Calculated properties

monoclinic BaMn(PO4)F2 (12-1) [P2_1/c], O termination above O, BaOF, O (out of OF) and P, from the bulk band edges by DFT-HSE06 => electron affinity 4.50 eV
rhombohedral Ba3(AsO4)2 (barium arsenate) [R-3m], K substituting for Ba, 6c position, (x, y, z) = (0, 0, 0.21), growth chemical potentials minimizing the defect's E_form by r2SCAN with HSE06 band edges (remark: further charges may be stable) => E_form (EF at midgap) -0.80 eV
Ba5Er2Al2ZrO13 [P63/mmc], (0001) surface, ending in BaO over Al, from the bulk band edges by DFT-HSE06 (remark: 4f levels left out) => electron affinity 1.96 eV
anatase titanium dioxide [I4_1/amd], complex formed by F substituting for O and Nb substituting for Ti by DFT-r2SCAN => binding energy for F_O^{•} + Nb_Ti^{•} → (F_O–Nb_Ti)^{••} (energy cost of separating the pair) -0.18 eV
monoclinic GaV3O8 (010) [Cm], GaV3O8 termination above GaV3O8 by r2SCAN+U => tensile surface stress τ averaged over in-plane directions 1.7 N/m
8H-zinc sulfide (10-10), Zn2S2 termination above Zn3S3, from the bulk band edges by DFT-HSE06 => ionization potential (IP) 7.01 eV [measured: ZnS (phase not stated): ionisation energy = 7.5 eV (photothreshold)]
monoclinic NaFeMo2O8 (sodium iron double molybdate) [C2/c], (10-2) face, O termination above O, from the bulk band edges by r2SCAN+U => electron affinity 5.20 eV
monoclinic Sr2TiO(PO4)2 [Cc], Ti on the Sr site, at (0, 0.38, 0.5), Wyckoff 4a by r2SCAN with HSE06 band edges (remark: further charges may be stable) => E_ZPL (hole capture, initial charge +1) 2.61 eV, relaxation energy for hole capture in charge state +1 1.13 eV, average vibrational quantum for hole capture by a center of charge +1 76 meV, Huang–Rhys factor (lower bound) for hole capture in the +1 charge state 14.8, classical barrier ΔEb for non-radiative hole capture in the +1 charge state 0.48 eV, emission peak energy for radiative hole capture in charge state +1 1.47 eV
Mg2AsN3 [Cmc21], V on Mg's site, in equilibrium with the phases into which the crystal would decompose by r2SCAN with HSE06 band edges => charge-state -3 formation energy (EF at the VB maximum) 16.08 eV
tetragonal Cu2MgSnTe4 (001) [P-42m], a half-occupied layer of Cu termination above 2 Te by r2SCAN+rVV10 => surface relaxation Δz of the outer Cu atoms (relative to the slab center, outward positive) -1.35 Å
rhombohedral As2Se3 (arsenic triselenide) [R-3m] by r2SCAN+rVV10 => vertical distance between the top and bottom atoms of a layer 6.43 Å, layer strain upon isolation from the bulk -0.3 %, interlayer spacing in the crystal 9.37 Å, minimum interlayer atom–atom distance 3.67 Å
orthorhombic IrPdB [Fdd2], copper dissolved at low concentration by DFT-r2SCAN (remark: it replaces Pd; with a chemical potential of -0.4 eV for the replaced atom) => enthalpy of dissolution of the solute from its elemental form -0.28 eV
orthorhombic Y3Pt (010) [Pnma], Y termination above YPt by DFT-r2SCAN => tensile surface stress τ averaged over in-plane directions 0.3 N/m
clinopyroxene MgGeO3 [C2/c], Mg vacancy, site 4e at 0 0.73 0.25 by r2SCAN with HSE06 band edges (remark: further charges may be stable) => E_ZPL (electron capture, initial charge -1) 2.39 eV, relaxation energy E_rel (electron capture, initial charge -1) 1.12 eV, mean phonon energy ħω for electron capture at q = -1 69 meV, lower bound on the HR factor for electron capture at charge -1 16.1, classical energy barrier to non-radiative electron capture by the defect in charge state -1 0.36 eV, peak photon energy emitted if electron capture by the -1 charge state is radiative 1.27 eV
Au3SnP7 [P21/m], (010) surface, ending in half a plane of AuSnP over Au, from the bulk band edges by DFT-r2SCAN => ionization potential (IP) 4.56 eV
Y2(CO3)3 [I213], interstitial Li, in the growth that favours it most by r2SCAN with HSE06 band edges (remark: further charges may be stable) => E_form (EF at midgap) 0.78 eV